First-principles data

DFT-HSE06 gives a neutral Se-on-Ru antisite defect (Se_Ru) in RuSeTe [P213] (periodic cell with 24 atoms) a computed max. energy gap near EF of 0.345 eV and a computed gap between the highest occupied and lowest unoccupied levels of 0.000 eV. DFT-r2SCAN predicts that a neutral Zn-on-Ag antisite defect (Zn_Ag) in intermetallic AgZn5 [P-62m] (periodic cell with 36 atoms) has an avg. 1NN radial relaxation around the defect (+ outward, − inward) of -0.033 Å and a maximum displacement of a host atom from its unrelaxed position of 0.057 Å. r²SCAN+D3(BJ)-ATM predicts that As replacing S (As_S) in Zn3Be2SSe4 [I-4m2] (1 out of 5) has a computed max. energy gap near EF of 1.716 eV and a computed gap between the highest occupied and lowest unoccupied levels of 0.364 eV. HSEsol gives LaFeSi [P4/nmm] a density of states within about 0.4 eV of the Fermi energy of 0.619 states/eV per atom. DFT (LDA) predicts that the (110) surface plane of gold copper silicide (AuCuSi) [F-43m] (10.1 Å slab) has a work function φ of 4.94 eV. r²SCAN+D3(BJ) gives AuAgAs2O4 [Pm] (remark: doubtful) an electron effective mass m* of 0.63 m₀. DFT (LDA) gives the (110) surface plane of intermetallic TaMoNiAl [F-43m] (10.8 Å slab) a density of states within about 0.2 eV of the Fermi energy of 0.832 states/eV per atom. DFT-r2SCAN gives Pd substituting for Ni in L12 Ni3Fe [Pm-3m] (1 in 24) an energy of substitution of 0.25 eV. DFT-PBEsol gives HfTiSi2 [C2] a density of states within about 0.4 eV of the Fermi energy of 0.385 states/eV per atom, a G_Hill of 97.17 GPa, a modulus of elasticity (Hill average) of 241.6 GPa, a formation energy referenced to the Cmcm phases of TiSi and HfSi of 25.75 meV per atom, a νH of 0.243 and a polycrystalline longitudinal sound velocity of 6.181 km s⁻¹. DFT-HSE06 predicts that Zr replacing Ti (Zr_Ti) in intermetallic TiRuPtAl [P4mm] (1 out of 8) has a density of states within about 0.4 eV of the Fermi energy of 0.293 states/eV per atom. MACE-MPA-0 (machine-learned potential) predicts that the (010) surface plane of potassium manganese fluoride (KMnF4) [P21/c] (3.8 Å slab) has a surface energy per unit area of 0.31 J/m2. MACE-MPA-0+D3(BJ) (machine-learned potential) predicts that Ga3AlGe2O10 [Cm] has a V/N of 10.7 Å³ per atom. vdW-DF2 predicts that the (10-10) surface of wurtzite CdSe [P63mc] (11.2 Å film) (remark: doubtful: it includes the strain energy of another functional's geometry) has a surface energy per unit area of 0.33 J/m2. DFT-PBEsol gives a (001) film of TiRh (about 8 Å thick, with Ir for the outermost Rh) a work function φ of 4.54 eV. DFT-HSE06 gives the (11-20) surface plane of rhodium nickel telluride (RhNi2Te6) [P-31m] (13.4 Å slab) a work function φ of 5.08 eV. DFT-PBEsol predicts that the (001) surface plane of scandium gallium nitride (Sc5Ga2N7) [C2/m] (13.7 Å slab) has a CBM depth below vacuum of 2.67 eV. rVV10 gives nickel aluminum selenide (Ni2Al2Se5) [P-3m1] (remark: not the ground state; doubtful; without LO-TO splitting) a highest Γ-point phonon frequency of 428 cm^-1. r²SCAN-L gives titanium hafnium platinum selenide (TiHf2PtSe8) [P2/m] (remark: doubtful: it includes the strain energy of another functional's geometry) a formation energy referenced to the P2/m phases of TiPt3Se8 and TiHf3Se8 of 25.94 meV per atom. MS-B86bl gives La2Cu3Pd3Al [P1] (remark: doubtful: it includes the strain energy of another functional's geometry) a formation energy per atom of -0.51 eV/atom. DFT-HSE06 gives ZrNiInSe3 [Cmcm] a density of states within about 0.4 eV of the Fermi energy of 0.366 states/eV per atom. DFT (LDA) predicts that the (10-10) surface plane of lanthanum vanadium nitride (LaVN2) [P3121] (16.0 Å slab) has a density of states within about 0.2 eV of the Fermi energy of 0.579 states/eV per atom, a spin polarization near EF of -4.36 % and a largest on-site spin moment of 1.159 μ_B. TASK gives the (100) surface plane of Al3Ga2P3Sb2 [Imm2] (8.1 Å slab) a CBM depth below vacuum of 3.68 eV. r²SCAN+D4 predicts that a neutral missing Au atom (v_Au) in intermetallic AuZn [P213] (32-atom cell, Zn-rich growth conditions) has a formation energy of 0.57 eV. DFT-r2SCAN predicts that intermetallic LaAu4AgGa2 [R-3m] has a V/N of 20.1 Å³ per atom.